compound & space group & method & remark & result \\
\hline
tetragonal Cs$_{2}$AlH$_{5}$ & P4/mmm & PBEsol & - & shear modulus (Hill average) 15.65 GPa; Young's modulus (Hill average) 37.16 GPa; elastic constant C11 42.66 GPa; elastic constant C12 -0.36 GPa; elastic constant C13 11.34 GPa \\
rhombohedral Ga$_{7}$P$_{3}$Bi$_{2}$Sb$_{2}$ & R3m & PET-OMAD-S (machine-learned potential) & - & shear modulus (Hill average) 25.66 GPa; Young's modulus (Hill average) 66.53 GPa; elastic constant C11 90.42 GPa; elastic constant C12 36.19 GPa; elastic constant C13 32.76 GPa; elastic constant C33 106.9 GPa \\
PdRh2 & Immm & MACE-MPA-0 (machine-learned potential) & - & shear modulus (Hill average) 97.76 GPa; Young's modulus (Hill average) 254.9 GPa; Poisson's ratio (Hill average) 0.304; longitudinal speed of sound in a polycrystal 5.397 km/s; transverse speed of sound in a polycrystal 2.866 km/s; elastic Debye temperature 390.8 K \\
Ge5S4Se & R-3m & PET-OMAD-S (machine-learned potential) & - & shear modulus (Hill average) 36.47 GPa; Young's modulus (Hill average) 93.16 GPa; elastic constant C11 117.3 GPa; elastic constant C12 36.77 GPa; elastic constant C13 55.78 GPa; elastic constant C33 95.46 GPa \\
monoclinic Nb$_{2}$V$_{2}$CN$_{3}$ & P2/m & SevenNet-0 (machine-learned potential) & - & shear modulus (Hill average) 46.90 GPa; Young's modulus (Hill average) 133.4 GPa; Poisson's ratio (Hill average) 0.422; longitudinal speed of sound in a polycrystal 6.992 km/s; transverse speed of sound in a polycrystal 2.567 km/s; elastic Debye temperature 403.2 K \\
cubic ZrTiMoCu & F$\bar{4}$3m & PET-MAD-S 1.6 (machine-learned potential) & - & shear modulus (Hill average) 56.66 GPa; Young's modulus (Hill average) 149.0 GPa; elastic constant C11 188.9 GPa; elastic constant C12 106.7 GPa; elastic constant C44 70.23 GPa; Poisson's ratio (Hill average) 0.315 \\
tetragonal MoCrN & P4/nmm & MACE-MPA-0 (machine-learned potential) & - & shear modulus (Hill average) 89.65 GPa; Young's modulus (Hill average) 242.2 GPa; elastic constant C11 419.5 GPa; elastic constant C12 279.4 GPa; elastic constant C13 169.8 GPa; elastic constant C33 383.8 GPa \\
triclinic Hf$_{2}$TiSe$_{4}$S$_{2}$ & P$\bar{1}$ & rVV10 & - & shear modulus (Hill average) 23.49 GPa; Young's modulus (Hill average) 58.15 GPa; highest zone-centre vibration of the computed cell 297.9 cm⁻¹; energy of mixing from Hf2TiSe6 and Hf2TiS6 in the R-3 structure 1.385 meV/atom; Poisson's ratio (Hill average) 0.238 \\
LiLa2NbO6 & P21/c & MACE-MPA-0 (machine-learned potential) & - & shear modulus (Hill average) 48.85 GPa; Young's modulus (Hill average) 125.6 GPa; Poisson's ratio (Hill average) 0.285; longitudinal speed of sound in a polycrystal 5.240 km/s; transverse speed of sound in a polycrystal 2.872 km/s; elastic Debye temperature 402.6 K \\
orthorhombic Hf$_{2}$TiRu$_{3}$Al$_{6}$ & Imm2 & PET-MAD-S 1.6 (machine-learned potential) & - & shear modulus (Hill average) 51.34 GPa; Young's modulus (Hill average) 139.3 GPa; highest zone-centre vibration of the computed cell 378.4 cm⁻¹; energy of mixing from TiRuAl2 and HfRuAl2 in the F-43m structure -4.709 meV/atom; Poisson's ratio (Hill average) 0.356; longitudinal speed of sound in a polycrystal 5.412 km/s \\
rhombohedral Mg$_{2}$HfTiO$_{6}$ & R3 & PBEsol & - & shear modulus (Hill average) 89.23 GPa; Young's modulus (Hill average) 228.4 GPa; highest zone-centre vibration of the computed cell 759.9 cm⁻¹; energy of mixing from MgTiO3 and MgHfO3 in the R3c structure 13.48 meV/atom; Poisson's ratio (Hill average) 0.280; longitudinal speed of sound in a polycrystal 7.133 km/s \\
trigonal BaSrAl$_{2}$Ga$_{2}$O$_{8}$ & P$\bar{3}$ & PBEsol & - & shear modulus (Hill average) 44.27 GPa; Young's modulus (Hill average) 115.8 GPa; highest zone-centre vibration of the computed cell 893.1 cm⁻¹; Poisson's ratio (Hill average) 0.308; longitudinal speed of sound in a polycrystal 5.868 km/s; transverse speed of sound in a polycrystal 3.088 km/s \\
monoclinic Na$_{5}$H$_{4}$F & C2/m & SevenNet-l3i5 (machine-learned potential) & - & shear modulus (Hill average) 17.72 GPa; Young's modulus (Hill average) 42.87 GPa; Poisson's ratio (Hill average) 0.210; longitudinal speed of sound in a polycrystal 5.457 km/s; transverse speed of sound in a polycrystal 3.308 km/s; elastic Debye temperature 450.0 K \\
NbTa3Si2 & Fmm2 & PET-OMat-S (machine-learned potential) & - & shear modulus (Hill average) 108.6 GPa; Young's modulus (Hill average) 278.0 GPa; Poisson's ratio (Hill average) 0.280; longitudinal speed of sound in a polycrystal 5.499 km/s; transverse speed of sound in a polycrystal 3.040 km/s; elastic Debye temperature 397.8 K \\
cubic TiFe$_{4}$Au & F$\bar{4}$3m & EAM (force field) & - & shear modulus (Hill average) 78.42 GPa; Young's modulus (Hill average) 206.9 GPa; elastic constant C11 280.5 GPa; elastic constant C12 145.8 GPa; elastic constant C44 86.79 GPa; Poisson's ratio (Hill average) 0.319 \\
cubic TiTaMnPt & F$\bar{4}$3m & HSE06 & doubtful: the cell is unstable against strain in DFT & shear modulus (Hill average) 63.01 GPa; Young's modulus (Hill average) 173.1 GPa; elastic constant C11 262.7 GPa; elastic constant C12 210.4 GPa; elastic constant C44 112.0 GPa; Poisson's ratio (Hill average) 0.373 \\
tetragonal In$_{2}$Ga$_{3}$As$_{4}$P & I$\bar{4}$m2 & PBEsol & - & shear modulus (Hill average) 36.20 GPa; Young's modulus (Hill average) 91.56 GPa; elastic constant C11 119.5 GPa; elastic constant C12 25.76 GPa; elastic constant C13 48.41 GPa \\
monoclinic Au$_{2}$HgSiSSe$_{3}$ & Cm & PET-MAD-S 1.6 (machine-learned potential) & - & shear modulus (Hill average) 10.75 GPa; Young's modulus (Hill average) 27.92 GPa; Poisson's ratio (Hill average) 0.298; longitudinal speed of sound in a polycrystal 2.244 km/s; transverse speed of sound in a polycrystal 1.203 km/s; elastic Debye temperature 136.9 K \\
KRb3In4Pb2Sn2 & I4mm & MACE-MPA-0 (machine-learned potential) & - & shear modulus (Hill average) 7.26 GPa; Young's modulus (Hill average) 18.45 GPa; highest zone-centre vibration of the computed cell 110.0 cm⁻¹; energy of mixing from Rb2In2PbSn and K2In2PbSn in the P4mm structure 1.637 meV/atom; Poisson's ratio (Hill average) 0.272; longitudinal speed of sound in a polycrystal 2.115 km/s \\
rhombohedral MgLu$_{2}$HfO$_{6}$ & R3 & PBEsol & - & shear modulus (Hill average) 73.02 GPa; Young's modulus (Hill average) 188.2 GPa; elastic constant C11 282.9 GPa; elastic constant C12 134.6 GPa; elastic constant C13 86.21 GPa \\
rhombohedral In$_{5}$As$_{4}$Sb & R3m & PET-MAD-S 1.6 (machine-learned potential) & - & shear modulus (Hill average) 22.97 GPa; Young's modulus (Hill average) 60.11 GPa; elastic constant C11 87.58 GPa; elastic constant C12 36.89 GPa; elastic constant C13 31.28 GPa; elastic constant C33 96.34 GPa \\
CrB-type YSi & - & PET-OMAD-S (machine-learned potential) & - & shear modulus (Hill average) 60.93 GPa; Young's modulus (Hill average) 148.6 GPa; Poisson's ratio (Hill average) 0.219; longitudinal speed of sound in a polycrystal 6.061 km/s; transverse speed of sound in a polycrystal 3.634 km/s; elastic Debye temperature 433.5 K \\
orthorhombic ZnHg$_{3}$S$_{3}$Te & Pmn2$_{1}$ & PET-OMat-S+D3(BJ) (machine-learned potential) & - & shear modulus (Hill average) 15.90 GPa; Young's modulus (Hill average) 43.40 GPa; Poisson's ratio (Hill average) 0.365; longitudinal speed of sound in a polycrystal 3.254 km/s; transverse speed of sound in a polycrystal 1.502 km/s; elastic Debye temperature 169.5 K \\
triclinic Rb$_{3}$ZnF$_{6}$ & P$\bar{1}$ & PET-MAD-S 1.6 (machine-learned potential) & - & shear modulus (Hill average) 13.41 GPa; Young's modulus (Hill average) 35.97 GPa; Poisson's ratio (Hill average) 0.342; longitudinal speed of sound in a polycrystal 3.734 km/s; transverse speed of sound in a polycrystal 1.831 km/s; elastic Debye temperature 233.2 K \\